Simulation summary

Formula & System & Theory & Remark & Molecular ΔE$_{ads}$ (negative for binding) [eV] \\
\hline
pristine Cu(111) & HfCl4 adsorbed on a full inhibitor layer of CF3C2H4SH (bound by CF3C2H4SH → C3H4SF3* + ½ H2; 6.1 per nm²), 1.48 nm² cell & optB88-vdW//r2SCAN+rVV10 & not checked against measurements & -0.49 \\